Calculated properties

Within r2SCAN, C on O's site next to a vacancy of O in alpha-quartz SiO2 in P3221 (net spin 1 μB at charge -1 and 0 μB at charge -2) (remark: such barriers missed their lab check, and real ones can be far lower) is found to have a classical capture barrier from the configuration-coordinate curves (electron capture at charge -1) of 0.02 eV and a Marcus capture barrier (electron capture at charge -1) of 0.02 eV.
An In atom (neighbours O at 2.02, 2.05, 2.06, 2.22 and 2.30 Å; nearest metal Zn at 2.84 Å; 3.43 Å from the defect) at an O vacancy (charge +2; the missing O was bonded to 2 In and 2 Zn; nearest metals In at 2.2 Å, Zn at 2.5 Å, Zn at 2.5 Å, Zn at 2.9 Å and Zn at 3.2 Å) in a-In–Ga–Zn–O with cation ratio In:Ga:Zn = 5:1:6 was studied in LAK on r2SCAN geometries (remark: such values missed their lab check, which had only other elements; a learned potential made the glass; includes a lasting rearrangement of the glass), where its quadrupole coupling C_Q of ¹¹⁵In equals 250 MHz and its field-gradient asymmetry η equals 0.39.
Within transition-state theory with Eckart tunneling on r2SCAN-D4//ωB97X-D3(BJ), the gas-phase exchange SiH2F2 + SiH4 = 2 SiH3F (remark: not checked against measurements) is found to have a log10 of the rate constant in cm³ molecule⁻¹ s⁻¹ (100 °C, high-pressure limit) of -35.5, a log10 of the rate constant in cm³ molecule⁻¹ s⁻¹ (200 °C, high-pressure limit) of -30.7, a log10 of the rate constant in cm³ molecule⁻¹ s⁻¹ (300 °C, high-pressure limit) of -27.5 and a log10 of the rate constant in cm³ molecule⁻¹ s⁻¹ (400 °C, high-pressure limit) of -25.3.
Within PBE0-D3(BJ)/SMD//B3LYP-D4, the aqueous cleavage of the Hf-N bond of Hf(NH2)3-NHHf(NH2)3 (a cluster model of a nitrogen-rich nitride of Hf) by F⁻ (3 extra explicit H2O, [etchant] = 1 M, incoming ligand coordinates to the metal first) (remark: this method missed its lab check; the change with temperature is unreliable; another path, with a much lower barrier, may be taken instead; the metal has fewer neighbors than in many solids, so may react far more easily than its film; the metal may hold too few waters; ωB97M-V's barriers on metals are below measured ones; forms with a further bridge, which can be much lower, were left out) is found to have a log10 of the Eyring rate per bond in s⁻¹ (80 °C, 1 mol/L of etchant) of 5.4.
Within rev-vdW-DF2, the reaction Al(EtCp)I2* → AlI2* + (EtCp)* on Al-terminated Ni2Al3(10-11) (remark: this method missed its lab check; an adsorbate's ring lies on the surface, and has nearly left its metal) is found to have an activation barrier from the adsorbed reactant of 0.53 eV.
Within HSE06, a C dangling bond back-bonded to three Si atoms near the Al2O3/4H-SiC(0001) interface (1.0 Å into the 4H-SiC from interface 2, the C face, (000-1), of 4H-SiC against Al2O3, total charge 0, reaction: C• + H2 → C-H + H) (remark: one path at one site in one model; the dangling bond's spin starts on another atom; an end point may not be fully relaxed; this method missed its lab check) is found to have a reaction energy from separated reactants to separated products of 0.32 eV.
The etch step F2(g) → F (on a further Si) + F (on the site's neighbour Ge and a further Ge), with the surface's Ge-Ge parted (the first reaction of F2 near the Si-Ge back bond of (*Ge)2(*GeF)SiF) on (2×1)-reconstructed Si0.5Ge0.5(100) surface with each dimer atom terminated by one fluorine atom (at a site with one Si that starts bonded to F at 1.59, Ge at 2.38, Ge at 2.39 and Ge at 2.46 Å, 1.22 nm² cell) was studied in transition-state theory on rev-vdW-DF2//r2SCAN+rVV10 (remark: r2SCAN+rVV10 missed its lab check on barriers; another bond may react more easily; one random arrangement of the alloy), where its log10 of the rate of crossing the barrier in s⁻¹ (from the gas at 1 Torr, per free site, 25 °C) equals 4.7, its log10 of the rate of crossing the barrier in s⁻¹ (from the gas at 1 Torr, per free site, 250 °C) equals 3.9 and its log10 of the rate of crossing the barrier in s⁻¹ (from the gas at 1 Torr, per free site, 600 °C) equals 3.7.
Within LAK on r2SCAN geometries, an O atom (bonded to 2 In and 2 Zn at 1.94 to 2.14 Å) in amorphous ternary oxide containing indium and zinc in a mole ratio of 1 to 2 (pristine structure from quench run 3) (remark: such values missed their lab check; a learned potential made the glass) is found to have a quadrupole coupling C_Q of ¹⁷O of 2.10 MHz.
solid Zr(C15H27N2)(C7H7) (C15H27N2 has SMILES CC(C)(C)c1nc(C(C)(C)C)c(C(C)(C)C)[n-]1, C7H7 has SMILES C1=CC=C[CH-]C=C1) (molecular crystal in the P21/c structure, primitive cell of 4 formula units) was studied in rev-vdW-DF2 (remark: this method missed its lab check on differences between like compounds; this functional's sublimation energies depend on the pseudopotentials), where its static sublimation energy (no vibrations) equals 127.6 kJ/mol, its sublimation enthalpy at 298 K (estimated as the static energy minus 2RT) equals 122.7 kJ/mol, its energy to separate the crystal into unrelaxed molecules equals 131.0 kJ/mol and its energy change of a free molecule on relaxing from its shape in the crystal equals -3.4 kJ/mol.
Within RPBE ΔSCF on r2SCAN+rVV10 geometries, an N atom (in a molecule with no bond to the surface; bonded to H and 2 C) of intact adsorbed pyrrole on clean Cu(111) surface (1.14 nm⁻² coverage) (remark: not checked against measurements; a charge-transfer final state, so the main line may lie higher) is found to have a core-level N 1s binding-energy shift (relative to N bonded to H and 2 C in gaseous pyrrole, after adding the adsorbate-free surface's work function) of -1.04 eV.
Within r2SCAN, a pair made of Te on a lattice site and an interstitial N atom in Si (ground-state configuration in each charge state) is found to have a relaxation volume (charge +1, Fermi level at the valence band top) of 22.2 Å³, a relaxation volume (charge +1, Fermi level at the conduction band bottom) of 19.4 Å³, a slope of the formation energy with tensile biaxial strain in the (001) plane (charge +1, Fermi level at the valence band top, minimum over orientations) of -198 meV/%, a slope of the formation energy with tensile biaxial strain in the (001) plane (charge +1, Fermi level at the valence band top, maximum over orientations) of -113 meV/%, a slope of the formation energy with tensile strain under uniaxial stress along [110] (charge +1, Fermi level at the valence band top, minimum over orientations) of -146 meV/% and a slope of the formation energy with tensile strain under uniaxial stress along [110] (charge +1, Fermi level at the valence band top, maximum over orientations) of -21 meV/%.
Within r2SCAN, a pair made of an interstitial H atom and an interstitial H atom in quartz-type GeO2 (q = 0) (remark: such values missed their lab check) is found to have an initial-state Ge 2p binding-energy shift from the perfect crystal (mean over 2 atoms 3.1 Å from the defect's centre) of 0.01 eV, an initial-state Ge 2p binding-energy shift from the perfect crystal (one atom 3.6 Å from the defect's centre) of -0.04 eV, an initial-state O 1s binding-energy shift from the perfect crystal (mean over 2 atoms 4.6 Å from the defect's centre) of -0.04 eV and an initial-state O 1s binding-energy shift from the perfect crystal (one atom 5.0 Å from the defect's centre) of -0.05 eV.
Within DD-PBE0 on HSE06 geometries, a pair made of Ca substituting for Hf and S substituting for O in baddeleyite-type HfO2 (charge -1, spin 1/2, on the O site with 3 Hf at a mean 2.08 Å, about C1 symmetry, nucleus: Hf with 7 O at 2.05 to 2.25 Å and 1 S at 2.75 Å, 2.75 Å from the atom with the most spin) (remark: this charge is never the stable one; the isotropic part lacks core polarization) is found to have an isotropic ¹⁷⁷Hf hyperfine coupling a of -10.9 MHz and an axial ¹⁷⁷Hf hyperfine coupling b (A∥ = a + 2b) of 0.31 MHz.
cubic rocksalt (B1) AlN with beryllium and titanium substituting 4.17% and 4.17% of the cations, respectively (relaxed lattice parameters and positions (zero stress), one Al44Be2Ti2N48 SQS, no configurational averaging) was studied in r2SCAN+rVV10, where its effective coordination number of N equals 5.8 and its mean bond length of N equals 2.011 Å.
a single Se atom on free-standing nanoporous graphene (one hexagon of six C atoms removed, 6 pore-edge atoms substituted by O) was studied in rev-vdW-DF2 on r2SCAN+rVV10 geometries (remark: r2SCAN+rVV10 missed the one such barrier measured; the atom probably desorbs more easily than it passes; assumes that the spin changes freely; partly strain, at r2SCAN+rVV10's lattice constant), where its barrier to pass through the sheet from where it lands equals 1.50 eV.
the hfac (hexafluoroacetylacetonate) H-loss step Rh(hfac)(CO)2* → Rh(CF3C(O)CC(CF3)O)(CO)2* + H* on Rh(211) precovered with 5.6 Al per nm² (1.78 nm² cell, hfac: hexafluoroacetylacetonate) was studied in rev-vdW-DF2 (remark: this method missed its lab check on clean surfaces' barriers; the barrier may be too low, as DFT didn't follow the whole path; it binds differently on the clean surface), where its energy of the transition state less that on the clean surface, both relative to the gas equals -0.67 eV.
An O atom (bonded to 2 Ga and 1 Zn at 1.84 to 1.90 Å) in a-In–Ga–Zn–O with cation ratio In:Ga:Zn = 2:3:1 (pristine structure from quench run 5) was studied in LAK on r2SCAN geometries (remark: such values missed their lab check; a learned potential made the glass), where its quadrupole coupling C_Q of ¹⁷O equals 5.10 MHz.
A pair made of Fe substituting for Ga and Li substituting for Ga in beta-Ga2O3 in C2/m (charge +1, spin 3, on the Ga site with 4 O at a mean 1.84 Å and the Ga site with 6 O at a mean 2.00 Å, about C1 symmetry, nucleus: Ga with 4 O at 1.82 to 1.90 Å, 5.42 Å from the atom with the most spin) was studied in PBEsol on HSE06 geometries (remark: not a gapped ground state in this method; the isotropic part lacks core polarization), where its isotropic ⁶⁹Ga hyperfine coupling a equals -12.2 MHz and its axial ⁶⁹Ga hyperfine coupling b (A∥ = a + 2b) equals 0.23 MHz.
An O atom (bonded to 3 In and 1 Zn; 3.46 Å from the defect) at interstitial H (charge -1; as H on metal; nearest metals Zn at 1.6 Å, In at 2.0 Å, In at 2.7 Å, Ga at 3.1 Å and In at 3.4 Å) in a-In–Ga–Zn–O with cation ratio In:Ga:Zn = 3:1:1 was studied in r2SCAN (remark: not checked against measurements; a learned potential made the glass; usually not the lowest form at this charge; without the cell's charged background, about 0.2 eV higher per unit of positive charge; with the core hole its sign may differ), where its initial-state O 1s binding-energy shift (relative to its element's mean in the defect-free film) equals -0.09 eV and its initial-state O 1s binding-energy shift (relative to the same atom without the defect) equals -0.16 eV.
gaseous RuF6 (name: ruthenium hexafluoride) was studied in G0W0@ωB97X-D3(BJ)//ωB97X-D3(BJ) (remark: not checked against measurements), where its binding energy of occupied level 1 (counted from the highest, with levels of like energy grouped) equals 13.8 eV, its binding energy of occupied level 2 (counted from the highest, with levels of like energy grouped) equals 14.8 eV, its binding energy of occupied level 3 (counted from the highest, with levels of like energy grouped) equals 15.2 eV, its binding energy of occupied level 4 (counted from the highest, with levels of like energy grouped) equals 15.6 eV, its binding energy of occupied level 5 (counted from the highest, with levels of like energy grouped) equals 16.0 eV and its binding energy of occupied level 6 (counted from the highest, with levels of like energy grouped) equals 16.7 eV.
aqueous Si-N scission with OH⁻ as the etching species (SiF3-NHSi(CH3)3 cluster for SiCN) (with 3 extra explicit water molecules and 1 M etchant, via an associative route) was studied in ωB97M-V/SMD//B3LYP-D4 (remark: this method missed its lab check), where its Gibbs energy of the reactant complex relative to the separated reactants (25 °C) equals 28.3 kJ/mol, its Gibbs energy of the first transition state relative to the separated reactants (Si-O forms and H transfer, 25 °C) equals 31.6 kJ/mol, its Gibbs energy of the first intermediate relative to the separated reactants (adduct, 25 °C) equals -64.3 kJ/mol, its Gibbs energy of the second transition state relative to the separated reactants (H transfer, 25 °C) equals -12.0 kJ/mol, its Gibbs energy of the second intermediate relative to the separated reactants (adduct, 25 °C) equals -20.2 kJ/mol and its Gibbs energy of the third intermediate relative to the separated reactants (adduct, 25 °C) equals -39.3 kJ/mol.
layered hexagonal ZnO doped with 8.33 cat% Cd, held flat (Zn44Cd4O48 SQS supercell, one configuration, coherent with wurtzite (0001) at +2% biaxial strain) was studied in r2SCAN (remark: not checked against measurements), where its lattice constant a equals 3.332 Å and its lattice constant c equals 4.756 Å.
Within rev-vdW-DF2, the dissociation of adsorbed MoBr4 into adsorbed MoBr3 and Br on the H-covered, Si-terminated Mo3Si(110) surface (14.8 H nm⁻²) (in-plane cell area 1.35 nm²) (remark: the layer rearranges into a higher form than its reference, and a lower one may exist) is found to have a Mo-Br distance in the transition state (breaking bond) of 3.01 Å, a magnitude of the transition state's imaginary frequency (rigid slab) of 66 cm-1, a net Bader charge on the adsorbate in the transition state of -1.10 e and a zero-point correction to the forward barrier of -0.01 eV.
Within HSE06, Li on Al's site in ScAl7N8 in Cm (an ordered alloy, on the 2a site with 4 N neighbours at a mean 1.91 Å) (remark: a lower state may be missing) is found to have an emission width at 300 K (electron capture at charge -1) of 0.58 eV.
a free-standing (011) film of 4 cation layers cut from polar orthorhombic (Pca21) Hf0.5Zr0.5O2 (polar axis c, Hf and Zr in alternate planes, with 3 H2O taken up on each face and 1 × (H⁺ taken off on the positive face and H⁺ added on the negative face) per 37 Å² cell) was studied in r2SCAN on r2SCAN+rVV10 geometries (remark: not checked against measurements; the bare film is only metastable), where its energy change from the bare film (per cell, taking up H2O, negative if favorable) equals -9.125 eV.
Te_As at the Ga core of the vacancy-type Frank partial in GaAs in F-43m (b = 1/3⟨111⟩, ξ = ⟨110⟩, SF plane (111), best core geometry from the search, supercell length 16.0 Å per defect along the line) was studied in r2SCAN, where its distance from Te to its nearest atom (in the bulk, charge +1) equals 2.68 Å and its Löwdin charge of Te (in the bulk, charge +1) equals 0.30 e.
Within LAK ΔSCF on r2SCAN geometries, an In atom (neighbours O at 2.07, 2.07, 2.08, 2.13 and 2.23 Å; nearest metal Zn at 3.25 Å; 2.8 Å from the defect) at interstitial H (charge +1; as a hydroxyl; nearest metals Zn at 2.3 Å, In at 2.6 Å, In at 2.7 Å, In at 2.8 Å and In at 3.0 Å) in amorphous In-Zn oxide (In:Zn = 2:1) (remark: not checked against measurements; a learned potential made the glass; without the cell's charged background, about 0.2 eV higher per unit of positive charge) is found to have a core-level In 3d binding-energy shift (relative to its element's mean in the defect-free film) of -0.12 eV.
gaseous SnMeI2 (name: diiodo(methyl)tin) was studied in G0W0@ωB97X-D3(BJ)//ωB97X-D3(BJ) (remark: not checked against measurements), where its binding energy of occupied level 7 (counted from the highest, with levels of like energy grouped) equals 11.0 eV, its binding energy of occupied level 8 (counted from the highest, with levels of like energy grouped) equals 11.1 eV, its binding energy of occupied level 9 (counted from the highest, with levels of like energy grouped) equals 11.3 eV, its binding energy of occupied level 10 (counted from the highest, with levels of like energy grouped) equals 11.5 eV, its binding energy of occupied level 11 (counted from the highest, with levels of like energy grouped) equals 14.8 eV and its binding energy of occupied level 12 (counted from the highest, with levels of like energy grouped) equals 15.0 eV.
Within r2SCAN, DB_Si (back-bonded to 1 Ge + 1 O + 1 Si) in the near-interface region of SiO2/Si0.5Ge0.5(001) with Si0.5Ge0.5 strained in plane to Si (0.7 Å into the Si0.5Ge0.5 from interface 2, total charge 0, reaction: Si• + HF → Si-F + H) (remark: one path at one site in one model; an end point may not be fully relaxed; not checked against measurements) is found to have a reaction energy from separated reactants to separated products of 0.20 eV.
Within HSE06, an O vacancy with added S near the interface of amorphous HfO2 on amorphous In2O3 (0.0 Å into the amorphous HfO2 from interface 1) (remark: one site in one model; one charge is only metastable; the defect moves or rebonds away from this site; includes a wider rearrangement of the stack; an unsure charge correction; its depth differs with its charge; this method missed its lab check) is found to have a transition level above valence band of amorphous In2O3 (+4/+3) of 3.19 eV.
anatase TiO2:Er (2 Er replacing Ti, 1 O vacancy, 8-formula-unit cell) (energetically preferred among sampled configurations, mechanically free, P1 structure, axes a ≤ b of the anatase parent cell) was studied in LDA (remark: not checked against measurements; the anatase cell is probably only metastable), where its largest deviation of a cell angle from 90° equals 16.2 degrees.
Within LAK on r2SCAN geometries, a Zn atom (bonded to 4 O at 1.95 to 2.05 Å) in amorphous ternary oxide containing gallium and zinc in a mole ratio of 1 to 2 (pristine structure from quench run 4) (remark: such values missed their lab check; a learned potential made the glass) is found to have a quadrupole coupling C_Q of ⁶⁷Zn of 25.4 MHz.